Calculated properties

- water-induced splitting of the Si–N linkage of Si(NH₂)₂(OH)-NHSiH₃ (a molecular model of silicon nitride) in aqueous media, associative pathway in pure water, 4 extra explicit H2O: r2SCAN-D4/SMD//B3LYP-D4 (remark: this method missed its lab check; in ωB97M-V/SMD it lies below a neighboring minimum, so is no barrier from that side) Gibbs energy of the fourth transition state relative to the separated reactants (H transfer, 25 °C) 9.0 kJ/mol
- hydrolytic splitting of the SiF₃-OB(OH)₂ cluster (borosilicate glass model) at its Si-O linkage by H₃O⁺ in acidic aqueous solution, extra explicit waters: 3, etchant: 1 M, mechanism: associative: ωB97M-V/SMD//B3LYP-D4 (remark: this method missed its lab check; probably too high, as the hydronium must stay beside the bond) Gibbs energy of the fourth transition state relative to the separated reactants (Si-O breaks, 25 °C) 57.7 kJ/mol
- aqueous cleavage of the Si-O bond of SiF3-OAl(OH)3⁻ (a cluster model of a silicate of Al) by F⁻, extra explicit waters: 3, etchant: 1 M, mechanism: associative: LC-ωPBE-D3(BJ)/SMD//B3LYP-D4 (remark: this method missed its lab check; continuum solvation is poor at so high a charge; includes the metal's uptake of water; the metal may hold too few waters; forms with a further bridge, which can be much lower, were left out) Gibbs energy of the fourth transition state relative to the separated reactants (Si-O breaks, 25 °C) 49.0 kJ/mol, Gibbs energy of the product complex relative to the separated reactants (25 °C) 21.5 kJ/mol
- Si-O bond-breaking step in the wet etch of SiF₃-OSn(OH)₃ (cluster model of Sn silicate) by aqueous F⁻, extra explicit waters: 3, etchant: 1 M, mechanism: associative: PBE0-D3(BJ)/SMD//B3LYP-D4 (remark: this method missed its lab check; in ωB97M-V/SMD it lies below a neighboring minimum, so is no barrier from that side; includes the metal's uptake of water; the metal may hold too few waters; forms with a further bridge, which can be much lower, were left out) Gibbs energy of the fourth transition state relative to the separated reactants (H transfer, 25 °C) -58.4 kJ/mol
- aqueous SiF₃-OSi(OH)₂F + HF + H₃O⁺ reaction (Si–O cleavage, SiO₂ cluster model), 3 more waters included explicitly, 1 mol dm⁻³ etchant with its components already associated, proceeds associatively: ωB97M-V/SMD//B3LYP-D4 (remark: this method missed its lab check) Gibbs energy of the fourth transition state relative to the separated reactants (Si-O breaks, 25 °C) 29.2 kJ/mol, Gibbs energy of the product complex relative to the separated reactants (25 °C) 23.6 kJ/mol
- Ta–O bond cleavage in TaO(OH)₂-OTaO(OH)₂ (Ta₂O₅ cluster model) by HO₂⁻ in aqueous solution with the anion's O–O bond left intact, extra explicit waters: 3, etchant: 1 M, path: new group binds to the metal first: ωB97M-V/SMD//B3LYP-D4 (remark: this method missed its lab check; includes the metal's uptake of water; the metal may hold too few waters; forms with a further bridge, which can be much lower, were left out) Gibbs energy of the fourth transition state relative to the separated reactants (2 H transfers, 25 °C) -106.5 kJ/mol, Gibbs energy of the fourth intermediate relative to the separated reactants (with the bond whole and a new group other than water on the metal, 25 °C) -159.1 kJ/mol, Gibbs energy of the product complex relative to the separated reactants (25 °C) -130.5 kJ/mol
- Si-Ge bond breaking by OH⁻(aq) in SiGe modeled as a SiF₃-Ge(SiH₃)₃ cluster, extra explicit waters: 3, etchant: 1 M, mechanism: associative: r2SCAN-D4/SMD//B3LYP-D4 (remark: this method missed its lab check; in ωB97M-V/SMD it lies below a neighboring minimum, so is no barrier from that side) Gibbs energy of the fourth transition state relative to the separated reactants (H transfer, 25 °C) -74.1 kJ/mol, Gibbs energy of the fifth transition state relative to the separated reactants (H transfer, 25 °C) -76.8 kJ/mol
- Si-Ge bond breaking by HF₂⁻(aq) in SiGe modeled as a SiH₂(GeH₃)-GeH₃ cluster, extra explicit waters: 6, etchant: 1 M, mechanism: associative: PBE0-D3(BJ)/SMD//B3LYP-D4 (remark: this method missed its lab check; in ωB97M-V/SMD it lies below a neighboring minimum, so is no barrier from that side) Gibbs energy of the fourth transition state relative to the separated reactants (H transfer, 25 °C) 75.2 kJ/mol
- Zr-O bond breaking by H₃PO₄(aq) in ZrO₂ modeled as a Zr(OH)₃-OZr(OH)₃ cluster, 1 further explicit water, [etchant] = 1 M, path with the metal binding the incoming group first: ωB97M-V/SMD//B3LYP-D4 (remark: this method missed its lab check; includes the metal's uptake of water; the metal may hold too few waters; forms with a further bridge, which can be much lower, were left out) Gibbs energy of the fourth transition state relative to the separated reactants (Zr-O breaks, 25 °C) -59.6 kJ/mol, Gibbs energy of the product complex relative to the separated reactants (25 °C) -65.6 kJ/mol